Calculations on trigonal CdHgZn6Te8 (P3m1) with PET-MAD-S 1.6 (machine-learned potential) yield a shear modulus (Hill average) of 20.47 GPa, a Young's modulus (Hill average) of 53.20 GPa, an elastic constant C11 of 72.41 GPa, an elastic constant C12 of 31.81 GPa, an elastic constant C13 of 25.72 GPa and an elastic constant C33 of 87.83 GPa.
With PBEsol, we obtain for trigonal Pb2MgS2Se (P-3m1) a shear modulus (Hill average) of 30.78 GPa, a Young's modulus (Hill average) of 79.27 GPa, an elastic constant C11 of 94.12 GPa, an elastic constant C12 of 41.49 GPa and an elastic constant C13 of 47.77 GPa.
Calculations on monoclinic SnSi3Ge3C (Cm) with PET-OMAD-S (machine-learned potential) yield a shear modulus (Hill average) of 45.03 GPa, a Young's modulus (Hill average) of 115.0 GPa, a highest zone-centre vibration of the computed cell of 605.5 cm⁻¹, an energy of mixing from SnSi6C and SnGe6C in the Cm structure of 23.88 meV/atom, a Poisson's ratio (Hill average) of 0.277 and a Vickers hardness (empirical estimate) of 6.799 GPa.
Calculations on rhombohedral SnSi13 (R3m) with PET-OMat-S (machine-learned potential) yield a shear modulus (Hill average) of 54.43 GPa, a Young's modulus (Hill average) of 133.3 GPa, an elastic constant C11 of 160.3 GPa, an elastic constant C12 of 43.20 GPa, an elastic constant C13 of 35.88 GPa and an elastic constant C33 of 174.6 GPa.
With PBEsol, we obtain for CdIn4Sb4S (R3m) a shear modulus (Hill average) of 19.55 GPa, a Young's modulus (Hill average) of 51.06 GPa, an elastic constant C11 of 74.28 GPa, an elastic constant C12 of 31.02 GPa, an elastic constant C13 of 26.13 GPa and an elastic constant C33 of 79.23 GPa.
Calculations on monoclinic K2NaGaI4 (P2/m) with PET-OMat-S (machine-learned potential) yield a shear modulus (Hill average) of 6.63 GPa, a Young's modulus (Hill average) of 16.95 GPa, a Poisson's ratio (Hill average) of 0.279, a longitudinal speed of sound in a polycrystal of 2.511 km/s, a transverse speed of sound in a polycrystal of 1.390 km/s and an elastic Debye temperature of 133.6 K.
With MACE-MPA-0 (machine-learned potential), we obtain for trigonal CsPbTlCl6 (P312) a shear modulus (Hill average) of 4.43 GPa, a Young's modulus (Hill average) of 11.57 GPa, an elastic constant C11 of 17.91 GPa, an elastic constant C12 of 9.54 GPa, an elastic constant C13 of 6.06 GPa and an elastic constant C33 of 13.07 GPa.
Calculations on monoclinic K2SnHfTeSe3 (Pm) with PBEsol yield a shear modulus (Hill average) of 20.71 GPa, a Young's modulus (Hill average) of 51.42 GPa, a highest zone-centre vibration of the computed cell of 178.1 cm⁻¹, an energy of mixing from K2SnHfSe4 and K2SnHfTe4 in the P2/m structure of 9.617 meV/atom, a Poisson's ratio (Hill average) of 0.241 and a longitudinal speed of sound in a polycrystal of 3.385 km/s.